Computed values

MnFe2Co4Pt2 (P3m1)
functional: rev-vdW-DF2
density of states within about 0.2 eV of the Fermi energy: 1.361 states/eV per atom
spin polarization near the Fermi level: -36.02 %
highest spin magnetic moment among all atomic sites: 2.645 Bohr magnetons

RuNiCo4 (C2/m)
functional: BEEF-vdW
magnetization M: 1.4 μB per atom

Ag2Al2S3Te (C2), uniaxial ε_[001] = +1.6%, ε⊥ = 0
functional: evGW0@r2SCAN
theoretical E_gap: 2.9 eV

YGaSnSi (P4/mmm)
functional: PBEsol
density of states within about 0.2 eV of the Fermi energy: 0.416 states/eV per atom
isotropic shear modulus μ (Hill approximation): 35.61 GPa
E_Hill: 92.05 GPa
c11: 115.7 GPa
c12: 60.85 GPa
c13: 49.98 GPa

LuOH (F-43m)
functional: r2SCAN
formation energy: -2.5 eV/atom

Zn5Te2SSe2 (P1), P1 atomic arrangement with 50% mixed pairs
functional: r2SCAN
formation energy: -0.7 eV/atom

MgHg3Se3Te (Amm2)
functional: PBEsol+D3(BJ)
theoretical E_gap: 0.0 eV

RbNaPb2Bi2 (P3m1), using the RbNaPb2Sb2 cell parameters
functional: sX-LDA
theoretical E_gap: 0.0 eV

Hg2Zn2STe3 (Pmmm), using the Hg2Sn2STe3 cell parameters
functional: r2SCAN
density of states within about 0.2 eV of the Fermi energy: 0.371 states/eV per atom

MgInH5 (Immm)
functional: HSE06+BSE
ground-state direct-exciton binding energy: 0.577 eV
reflectance at 589 nm: 17.14 %
real refractive index (589 nm): 2.413

CSi3 (P-4m2)
functional: PBEsol
V/N: 15 Å³ per atom

Ca2MgCu4Ga3 (P-4m2)
functional: PBEsol
density of states within about 0.2 eV of the Fermi energy: 0.451 states/eV per atom

VAg8 (I4/mmm), using the VPt8 cell parameters
functional: r2SCAN
average nearest-neighbor distance: 2.756 Å
mean distance d_avg of the 12 nearest atoms from the Ag site: 2.770 Å

HfTeHI (R3m)
functional: PET-OMAD-S+D3(BJ) (machine-learned potential)
V/N: 20 Å³ per atom

Si2H2Cl4 (P21/c)
functional: HSE06
theoretical E_gap: 5.8 eV

HgAl4As4Se (R3m), on the lattice of HgGa4As4Se
functional: HSE06
theoretical E_gap: 1.9 eV